Within transition-state theory on PBE0-D3(BJ), the gas-phase reaction ZrCp(NMe2)3 → ZrCpH(NMe2)2 + MeN=CH2 (remark: not checked against measurements) is found to have a base-10 logarithm of the high-pressure limiting rate constant (in s⁻¹) at 200 °C of -9.2, a base-10 logarithm of the high-pressure limiting rate constant (in s⁻¹) at 300 °C of -5.3 and a base-10 logarithm of the high-pressure limiting rate constant (in s⁻¹) at 400 °C of -2.6.
gaseous TaCl2Br (name: bromodichlorotantalum) was studied in CCSD(T)//ωB97X-D3(BJ) (remark: not checked against measurements; a ground state's spin is unsure), where its IE_v equals 7.60 eV, its IP_ad equals 7.38 eV, its electron affinity at the fixed neutral geometry equals 1.47 eV and its EA_ad equals 1.53 eV.
Within HSE06 ΔSCF on r2SCAN geometries, an O atom (of a hydroxyl; neighbours Zn at 2.11 Å (which has 4 O), In at 2.28 Å (5 O), In at 2.46 Å (5 O); H at 0.985 Å; 0.99 Å from the defect) at an O vacancy holding two H (charge +2; as one H on metal and a hydroxyl; the missing O was bonded to 1 In, 1 Ga and 2 Zn; nearest metals Zn at 1.8 Å, Zn at 2.0 Å, Ga at 2.2 Å, In at 2.9 Å and Zn at 3.3 Å) in amorphous oxide with a metal composition of In:Ga:Zn = 2:1:2 (remark: a learned potential made the glass; without the cell's charged background, about 0.2 eV higher per unit of positive charge) is found to have a ΔBE(O 1s) relative to the O mean in the defect-free film of 1.22 eV.
Pt dissolved in moly disilicide (MoSi2) (space group I4/mmm) (rich conditions defined by equilibrium with the elemental solids or by vacancy formation energies falling to zero, other intermetallic or compound phases disregarded) was studied in RPBE on r2SCAN geometries (remark: the same calculation in r2SCAN missed its lab check; may not be converged with the cell's size; this route is in doubt), where its equilibrium activation energy for diffusion by the Mo vacancy mechanism, relative to its most stable site (Mo-rich limit) equals 9.64 eV, its equilibrium activation energy Q for diffusion via Si vacancies in the Mo-rich limit, measured from its lowest-energy site equals 2.04 eV, its equilibrium activation energy Q for diffusion via Mo vacancies in the Si-rich limit, measured from its lowest-energy site equals 7.69 eV and its equilibrium activation energy for diffusion by the Si vacancy mechanism, relative to its most stable site (Si-rich limit) equals 4.22 eV.
Within ωB97M-V//r2SCAN+rVV10, PH2(tBu) adsorbed on hydroxylated α-Al2O3(0001), with 15.3 bridging OH per nm² (coverage 0.73 per nm², intact) (remark: not checked against measurements) is found to have an electronic adsorption energy ΔE_ads, exothermic negative of -0.56 eV.
An H atom (neighbours In at 1.98 Å (which has 5 O), In at 2.02 Å (5 O); nearest O at 2.46 and 2.52 Å) at interstitial H (charge -1; as H on metal; nearest metals In at 2.0 Å, In at 2.0 Å, In at 2.7 Å, In at 3.1 Å and In at 3.2 Å) in amorphous indium-zinc oxide (5:1 In:Zn) was studied in HSE06 on r2SCAN geometries (remark: such values missed their lab check, which had only other elements; a learned potential made the glass; usually not the lowest form at this charge; includes a lasting rearrangement of the glass), where its ²H quadrupole coupling constant C_Q equals 0.043 MHz and its electric field gradient asymmetry parameter equals 0.10.
Within r2SCAN + Boltzmann transport with a constant mean free path, CrB-type niobium monoboride (r²SCAN meta-GGA geometry, axes labelled b, a, c from longest to shortest) (remark: this method missed its lab check) is found to have an effective carrier density derived from the magnitude of the averaged Hall coefficient at 295 K of 1.07 ×10²² cm⁻³ and a Hall mobility μ_H at 295 K per nanometer of mean free path of 4.08 cm2/V·s.
O in place of one Si atom 5.4 Å below the Si-terminated C49-TiSi2(021) surface (axes a < c < b) was studied in rev-vdW-DF2 (remark: the real surface would probably be partly covered by its own adatoms), where its height h of O above the top atoms of the bare surface equals -4.72 Å, its O displacement from the ideal lattice site equals 0.77 Å, its O–Si nearest-neighbour distance equals 1.79 Å, its O–Ti nearest-neighbour distance equals 2.06 Å, its partial charge on O from Bader analysis equals -1.41 e and its largest host-lattice atomic displacement u_max equals 0.17 Å.
Within r2SCAN, fluorine incorporated in place of oxygen in an amorphous Ga-Zn-O network (Ga-to-Zn ratio of 1 to 1) (in place of an O atom that was bonded to Ga at 1.80 and 1.83 Å and Zn at 1.95 Å, Fermi level at the bottom of the conduction band, with 1/2 F2 and 1/2 O2 as references) (remark: a learned potential made the glass; not checked against measurements; one site in one model) is found to have a ΔE_f (charge +1) of -0.50 eV.
Within dielectric-dependent range-separated hybrid r2SCAN, a neighbouring pair of S vacancies in one S sublayer of free-standing monolayer 1T-SnS2 is found to have a highest accessible stable charge state q of 2 e and a lower limit of the stable charge-state range of -2 e.
Within RPBE//r2SCAN+rVV10, the reaction AlBr2* + F* → AlFBr2(g) at the added Al atom (originally bonded to 5 F) on α-AlF3(01-12) with one extra AlF3 formula unit (1.92 nm² surface cell) (remark: not checked against measurements; a state may be metastable) is found to have an etch product desorption energy of 1.30 eV.
polar orthorhombic (Pca21) Hf0.5Zr0.5O2 with Y on 6.25% of the cation sites and Ta on 6.25% of the cation sites (stress-free, one quasi-random Hf14Zr14Y2Ta2O64 cell, uniform polarization reversal with the polar and spacer layers swapping roles) was studied in PBEsol (remark: not checked against measurements), where its energy of the switched state referenced to the as-built state, dopants staying on the same sites equals -2.3 meV per formula unit and its half of the polarisation reversal 2P_s along the c-axis equals 53.9 μC cm⁻².
Within r2SCAN on r2SCAN+rVV10 geometries, one H2 molecule in a-Si3N4 (site of lowest insertion energy in one supercell, nearest atom of the unperturbed glass 2.68 Å from its center, tightest contact H–N 2.50 Å) (remark: not checked against measurements; a learned potential made the glass; for the intact gas, which may also react with the glass) is found to have an E(host + dissolved gas) − E(host) − E(free gas) of 0.15 eV.
RuHCl3(ads) → RuCl3(ads) + H(ads) on the Ru(0001) surface was studied in optB88-vdW//rev-vdW-DF2 (remark: the same calculation in rev-vdW-DF2 missed its lab check), where its reaction barrier measured from the adsorbed reactant equals 0.47 eV.
the gas-phase ligand exchange Ru(C2H5)Cp(CO)2 + AlCl3 → Ru(C2H5)Cl(CO)2 + AlCpCl2 was studied in transition-state theory with Eckart tunneling on ωB97M-V//ωB97X-D3(BJ) (remark: not checked against measurements; in ωB97M-V at 300 °C it's limited by the products' separation, so only an upper bound), where its base-10 logarithm of the limiting high-pressure rate constant k_∞ in cm³ molecule⁻¹ s⁻¹ at 100 °C equals -29.8, its base-10 logarithm of the limiting high-pressure rate constant k_∞ in cm³ molecule⁻¹ s⁻¹ at 200 °C equals -25.1, its base-10 logarithm of the limiting high-pressure rate constant k_∞ in cm³ molecule⁻¹ s⁻¹ at 300 °C equals -22.0 and its base-10 logarithm of the limiting high-pressure rate constant k_∞ in cm³ molecule⁻¹ s⁻¹ at 400 °C equals -19.9.
Within PBEsol, cleavage through a sheet of Si on Co sites in the (0001) plane of Co (space group P63/mmc) (4.78 Si per nm² or 1 per 4 primitive cells of the plane, neutral cell, cut between atomic planes 1.98 Å apart, with Si on the relaxed surface after cleaving) is found to have a WF (of the face with Si) of 4.96 eV.